## Ta2W5Mo (space group Pbam)
r²SCAN results
V/N: 16.3 Å³/atom

## Sr₈AgIn₂ (space group C2/m)
r²SCAN results
K_0: 19 GPa